Computed values

* InTb3C(111) (space group #221): r²SCAN work function 3.37 eV
* AgCu2Y6(110) (space group #71): r2SCAN+rVV10 work function 3.36 eV
* Cs2TiO(P2O7) (space group Pnma): HSE theoretical smallest direct gap 5.66 eV
* Cr4Al3Mg4AsS16 (space group #10): r²SCAN K0 85 GPa
* Rh3Se8(11-20) (space group #148): r2SCAN+rVV10 work function 5.27 eV
* ErRhP (space group Pnma): r²SCAN density ρ 10.02 g/cc, formation energy with respect to competing phases 29 meV per atom, DOS at EF 0.56 per eV per atom
* Ni3As2O8(130) (space group #64): r2SCAN+U ΔE_H* (anion site) -1.12 eV
* AlY2H2 (space group #63): r²SCAN net magnetization 0.00 μB/atom
* Ag9GaSe6 (space group P213): r²SCAN K0 55 GPa
* MnBi31O32Se16 (space group #99): r²SCAN (remark: the magnetic order is undecided) maximum magnetic moment on an individual atom 3.16 μB, magnetisation μ0M 0.03 T, energy by which FM order is favored over the best competing order 0.0 meV per magnetic atom
* KGaS2O8 (space group #12): r²SCAN net magnetization 0.00 μB/atom
* ScZr3C3O (space group Amm2): r²SCAN G 160 GPa, elastic modulus (E) 384 GPa
* Pd7B3 (space group P63mc): r2SCAN+rVV10 density ρ 10.60 g/cc, formation energy with respect to competing phases 18 meV per atom, cohesive energy per atom 5.26 eV atom⁻¹, DOS at EF 0.35 per eV per atom
* TlRb3O3(100) (space group #14): r²SCAN surface energy per unit area 0.27 J/m^2
* Cd2TeO5 (space group #15): r²SCAN density ρ 6.97 g/cc, formation energy with respect to competing phases 13 meV per atom, cohesive energy per atom 3.58 eV atom⁻¹
* Bi3OSe3 (space group P63/m): r2SCAN+rVV10 density ρ 7.44 g/cc, formation energy with respect to competing phases 121 meV per atom, cohesive energy per atom 3.17 eV atom⁻¹, DOS at EF 0.21 per eV per atom
* GaCo4Fe7 (space group #123): r²SCAN E_surf for the lowest-energy termination of the most easily formed face 1.50 J/m^2
* GeSi2Se6 (space group #15), arsenic dopant on a germanium site: the study of a defect in HSE06 (on r2SCAN+rVV10's structures) defect acceptor ionization energy EA − EV calculated with HSE06 1.28 eV, distance of the deepest charge transition level from the closer band edge, calculated with HSE06 0.90 eV, dopant donor level below the CBM (HSE06) 1.18 eV
* OsMg2Y2 (space group #139): r2SCAN+rVV10 net magnetization 0.00 μB/atom
* Ti2HfO6 (space group #60): r²SCAN density ρ 6.55 g/cc, formation energy with respect to competing phases 9 meV per atom, cohesive energy per atom 7.12 eV atom⁻¹
* Cs2SiSe4 (space group #12): HSE theoretical energy gap 2.88 eV
* Mg6Pt5Cu (space group P2/m): RPBE RPBE adsorption energy of CO -1.056 eV
* ZnTe (space group F-43m): HSE theoretical smallest direct gap 2.32 eV, theoretical band gap with SOC 2.02 eV; vs observed: band gap 2.2 eV (cubic, 298 K), band gap 2.26 eV (cubic, 300 K)
* CuBaSeF (space group #129): HSE06 with spin-orbit coupling where it matters, at 300 K density of states effective mass of holes calculated with the HSE06 hybrid functional 1.65 mₑ